DFT results

Hg2ZnSSe2(010) surface in Cm, 4.2 Å film; DFT-PBEsol; CBM depth below vacuum 3.98 eV